Calculated properties

Calculations on Ba2Pt4CuZn3 (space group P-4m2) with r²SCAN yield a calculated band gap of 0.00 eV.

Calculations on CsRbSrI4 (space group I4mm) with r2SCAN+rVV10 yield a distance to the next valence band of 0.00 eV.

Calculations on HfTeSe4 (space group C2/m) with r2SCAN+rVV10 shifted to the HSE06 gap yield a refractive index at 589 nm (at 9° from c) of 4.83, a refractive index at 589 nm (nearly perpendicular to the bc plane) of 4.16 and a refractive index at 589 nm (along b) of 5.95.

Calculations on ordered Ga0.2Al0.8 (space group R-3m) with r²SCAN yield a shear modulus of 26.2 GPa, a Young's modulus of 71.2 GPa, a Poisson ratio of 0.36, a density of 3.65 g/cm³, a hydrostatic bulk modulus of 84.8 GPa and a universal anisotropy index of 0.16.

With r²SCAN, we obtain for BaLa2ZnO5 (space group I4/mcm) a distance to the next valence band of 0.00 eV.

Calculations on NaBaBi (space group P-62m) with r2SCAN+rVV10 yield a quadrupole coupling size (Ba) of 50.0 MHz and a highest NQR line (Ba) of 25.0 MHz.

With r²SCAN, we obtain for Nb10Ga6C (space group P-31m) a mean interband ε2 from 800 to 2500 nm of 36.

With r²SCAN, we obtain for CaLaPd8B2 (space group P6/mmm) an absorption of a small sphere in water (400 to 700 nm) of 17 μm²/μm³ and an absorption of a small sphere in water (700 to 1350 nm) of 4.7 μm²/μm³.

With r²SCAN, we obtain for Mg6In2N (space group P4/mmm) an interband ε2 (3 eV) of 13 and an interband ε2 (5 eV) of 2.5.

With r²SCAN, we obtain for Sr2GdIrO6 (space group C2/m) a nearest neighbours (Ir–O) of 1.95 Å, a nearest neighbours (Gd–O) of 2.24 Å and a nearest neighbours (Sr–O) of 2.55 Å.

With r²SCAN, we obtain for LaYMg6 (space group P-6m2) a states at the Fermi level per eV per atom of its element (La 5d) of 2.31, a states at the Fermi level per eV per atom of its element (La 4f) of 0.079 and a states at the Fermi level per eV per atom of its element (Y 4d) of 2.00.

Calculations on Hf2WPd (space group P4/mmm) with r²SCAN yield a unscreened plasma energy of free electrons of 4.96 eV, a least unscreened plasma energy over polarisations of 4.12 eV, a lowest plasmon of 13.36 eV, a sunlight absorbed by an opaque piece of 41 %, a daylight through a 10 nm film of 20 % and a width of hyperbolic range of 0.00 eV.

Calculations on SmPtGe2 (space group Immm) with r²SCAN yield a states at the Fermi level of 0.28 per eV per atom.

With r2SCAN+rVV10, we obtain for NaTeI4 (space group I-4m2) a net magnetic moment of 0.00 μB/atom.

Calculations on NdGaGe2O7 (space group P21/c) with r²SCAN yield an electron mass (along b) of 0.36 m_e, an electron mass (at 3° from c) of 0.38 m_e and an electron mass (at 3° from the normal to the bc plane) of 0.42 m_e.

With r²SCAN, we obtain for YCo4In (space group F-43m) a magnetisation of 0.85 T and a spin polarisation at Fermi level of -54 %.

With r²SCAN, we obtain for SrMgPdSn2 (space group P4/nmm) a unscreened plasma energy of free electrons of 4.34 eV, a least unscreened plasma energy over polarisations of 3.42 eV, a lowest plasmon of 11.76 eV, a sunlight absorbed by an opaque piece of 42 %, a daylight through a 10 nm film of 35 % and a width of hyperbolic range of 0.00 eV.

Calculations on CaZnP (space group C2/m) with r²SCAN yield a distance to the next valence band of 0.76 eV.

With HSE06, we obtain for Na3U3TaN8 (space group R-3m) a calculated least direct gap of 2.24 eV.

With r2SCAN+U, we obtain for Nb3VO8 (space group Cm) a site moments (V) of 1.92 μB.

With r²SCAN, we obtain for YCu6Al6 (space group Immm) a mean Bader basin volume (Y) of 15.1 Å³, a mean Bader basin volume (Cu) of 16.5 Å³ and a mean Bader basin volume (Al) of 11.8 Å³.

With r2SCAN shifted to the HSE06 gap, we obtain for Ag2PHSe4 (space group P1) a refractive index at 589 nm (at 40° from b) of 2.87, a refractive index at 589 nm (at 17° from c) of 2.91 and a refractive index at 589 nm (at 46° from a) of 3.07.

Calculations on Ag3Zn3Al (space group P63/m) with r²SCAN yield a unscreened plasma energy of free electrons of 7.77 eV, a least unscreened plasma energy over polarisations of 7.51 eV, a lowest plasmon of 11.71 eV, a plasmonic quality −ε1/ε2 at 633 nm of 0.06, a sunlight absorbed by an opaque piece of 25 % and a daylight through a 10 nm film of 21 %.

With r²SCAN, we obtain for Ti2NiP2 (space group P63/mmc) a reflectance (450 nm) of 50 %, a reflectance (550 nm) of 46 %, a reflectance (633 nm) of 49 % and a reflectance (650 nm) of 51 %.

Calculations on Rb3Pr2PmO6 (space group C2/m) with r²SCAN yield an electrons per atom (filled shells, Rb 4p) of 5.9, a band centre from the valence band top (filled shells, Rb 4p) of -9.89 eV, an electrons per atom (filled shells, Pr 5d) of 1.3, a band centre from the valence band top (filled shells, Pr 5d) of -1.39 eV, an electrons per atom (filled shells, Pm 5d) of 1.3 and a band centre from the valence band top (filled shells, Pm 5d) of -1.38 eV.

Calculations on Cs2U2PuTe6 (space group C2/m) with r2SCAN+rVV10 yield a magnetisation of 0.24 T.

With r²SCAN, we obtain for GdRhPt (space group Imma) a calculated band gap of 0.00 eV.

With r²SCAN, we obtain for LaPd2Ag (space group Pmmn) a reflectance (450 nm) of 42 %, a reflectance (550 nm) of 44 %, a reflectance (633 nm) of 44 % and a reflectance (650 nm) of 46 %.

With r²SCAN, we obtain for silinaite (NaLiSi2O5·2H2O) a hole mass (at 3° from the normal to the bc plane) of 2.4 m_e, a hole mass (along b) of 5.3 m_e and a hole mass (at 3° from c) of 14 m_e.

With r2SCAN shifted to the HSE06 gap, we obtain for La2Np2O7 (space group Fd-3m) a refractive index at long wavelengths of 2.14, an electronic permittivity of 4.57, a refractive index at 589 nm of 2.27, an onset of direct absorption at 1 per μm of 2.75 eV, a calculated onset above band gap of 0.32 eV and an onset of direct absorption at 10 per μm of 2.80 eV.

With r2SCAN+rVV10, we obtain for ScTlPo2 (space group R-3m) a volume of 33.2 Å³/atom.

With r²SCAN, we obtain for Sc8P3S4 (space group C2/m) an absorption of a small sphere in water (400 to 700 nm) of 22 μm²/μm³ and an absorption of a small sphere in water (700 to 1350 nm) of 12 μm²/μm³.